First-principles data

Y3Co2Sn3 (space group P-1), Pb substituting for Sn (3-fold site), 1 in 12 | AM05 (remark: doubtful: it includes the strain energy of another functional's geometry) | energy of substitution: 0.84 eV
Ga₄As₃Bi (space group P-43m, no. 215), substitutional Sb on the Bi site, 1 out of 4 | GGA-PBEsol | energy of substitution: -0.55 eV
In2Al2AsSb3 (space group P3m1), neutral Al vacancy (next to 1 As and 3 Sb), 32-atom cell | r²SCAN | mean outward NN displacement Δr around the defect: -0.105 Å | maximum host-atom displacement Δr_max: 0.343 Å
Sc₄SbTe₄ (space group C2/m, no. 12) | LDA (remark: doubtful: it includes the strain energy of another functional's geometry) | enthalpy of formation: -1.26 eV/atom
ScNi₂ (space group Fd-3m, no. 227), substitutional Zn on the Ni site, 25% Zn-doped | SCAN | N(E) within ~0.4 eV of EF: 0.624 states/eV per atom
HfSn2Se6 (space group R-3), Te substituting for Se, 1 in 24 | MS-PBEl (remark: doubtful: it includes the strain energy of another functional's geometry) | energy of substitution: 0.47 eV
Zr₄NbZn₅ (space group P4/mmm, no. 123) | optB88-vdW (remark: doubtful: it includes the strain energy of another functional's geometry) | enthalpy of formation: -0.22 eV/atom
HfFe₅ (space group F-43m, no. 216), substitutional Cu on the Fe site (16-fold site), 1 out of 20 | r2SCAN-L | N(E) within ~0.4 eV of EF: 0.723 states/eV per atom | degree of spin polarisation around EF: -22.73 % | cell spin magnetic moment: 40.38 μB | highest spin magnetic moment among all atomic sites: 2.931 μB
NaFeH₃ (11-20) (space group P6₃/mmc, no. 194), 7.5 Å slab | HSE (remark: doubtful: the cells may be in different spin or electronic states, so their differences needn't come from the stated change) | total magnetic moment per atom: 0.40 μB/atom
Pt₅Cu (100) (space group C2/m, no. 12), 5.8 Å slab | GGA-PBEsol | work function: 5.82 eV
WMn₂ (space group P6₃/mmc, no. 194), substitutional Fe on the Mn site (site 1 of 2), 1 out of 24 | r²SCAN | N(E) within ~0.4 eV of EF: 1.182 states/eV per atom
Fe₃Sn (space group P6₃/mmc, no. 194), substitutional Zn on the Sn site, 1 out of 6 | PBEsol+DMFT | long-time d-shell moment in the paramagnet (maximum over sites): 1.673 μB | largest instantaneous d-shell moment m_inst: 2.267 μB
potassium hexachloromanganate(II) (space group Im-3m, no. 229), substitutional I on the Cl site, 1 out of 18 | HSE | calculated max. energy gap near EF: 4.088 eV | calculated highest occupied to lowest unoccupied eigenvalue gap: 4.088 eV | cell spin magnetic moment: 15 μB | highest spin magnetic moment among all atomic sites: 4.625 μB
ilmenite NiTiO3 (space group R-3), Pt substituting for Ti, 1 in 8 | PBEsol+DMFT | long-time d-shell moment in the paramagnet (maximum over sites): 1.870 μB | largest instantaneous d-shell moment m_inst: 1.907 μB
Ti4Pd4Zn (space group I4/mmm), (001) surface, 5.7 Å film | HSE | N(E) within ~0.2 eV of EF: 0.489 states/eV per atom
HfPdAs (10-10) (space group P-62m, no. 189), 23.0 Å slab | SevenNet-0 (machine-learned potential) | surface energy σ: 1.03 J m-2
Ga₇AlTe₄Se₄ (space group P3m1, no. 156), neutral Ga monovacancy (site 3 of 7), 48 atoms per supercell | rVV10 | calculated highest occupied to lowest unoccupied eigenvalue gap: 0.000 eV
MgHg₂Zn₃Te₆ (space group P3m1, no. 156), substitutional In on the Hg site (site 2 of 2), 1 out of 8 | PET-OMAD-S (machine-learned potential) | energy of substitution: -0.30 eV
Ta₁₃Cr₃ (space group Amm2, no. 38), neutral Cr monovacancy (14-fold site), Ta-rich case, periodic cell with 32 atoms | r2SCAN+SOC (remark: doubtful: it includes the strain energy of another functional's geometry) | formation energy: 3.11 eV
NbPtGe (space group P21/m), neutral Pt vacancy (next to 4 Ge), 36-atom cell, from the pure elements | HSE (remark: doubtful: it includes the strain energy of another functional's geometry) | formation energy: 1.87 eV
CoPd₃ (110) (space group P4/mmm, no. 123), 5.7 Å slab | r²SCAN | N(E) within ~0.2 eV of EF: 0.953 states/eV per atom | degree of spin polarisation around EF: -60.77 % | highest spin magnetic moment among all atomic sites: 2.348 μB
NaCl-type americium monophosphide (110), 6.0 Å slab | PBEsol+SOC | N(E) within ~0.2 eV of EF: 1.816 states/eV per atom | highest spin magnetic moment among all atomic sites: 5.995 μB | maximum absolute local orbital moment: 1.138 μB
K₃ScTa₂O₉ (space group P-3m1, no. 164) | HSE12s | N(E) within ~0.4 eV of EF: 0.459 states/eV per atom | arithmetic mean of the Voigt and Reuss shear moduli: 92.07 GPa | modulus of elasticity (Hill average): 231.3 GPa | elastic constant C11: 274.1 GPa | elastic constant C12: 89.57 GPa | elastic constant C13: 110.2 GPa
ZrRh₅Al₄, thin film exposing the (101) face, approximately 9 Å thick, indexed in the ordered unit cell, with Ga on the outermost Al sites | GGA-PBEsol | N(E) within ~0.2 eV of EF: 0.441 states/eV per atom